Simulation summary

a shorted capacitor of polar (Pca21) Hf0.5Zr0.5O2 (001) between W(110) electrodes, 8 cation planes thick, ordered alloy, bcc W strained to fit the film, abrupt single-domain model, polarization counted from cubic fluorite, with Nb in place of the metal of the electrode's first plane at its top interface, polarized toward the top interface, at the interface that the polarization points toward by r²SCAN+rVV10 (remark: not checked against measurements; the film reconstructed here) -> N_contacts/A for O(film)–Nb(electrode) 13.9 per nm², minimum distance between O in the film and Nb in the electrode 2.08 angstrom, mean interfacial bond length between film O and electrode Nb 2.21 angstrom, N_contacts/A for Zr(film)–Nb(electrode) 13.9 per nm², minimum distance between Zr in the film and Nb in the electrode 2.90 angstrom, mean interfacial bond length between film Zr and electrode Nb 3.28 angstrom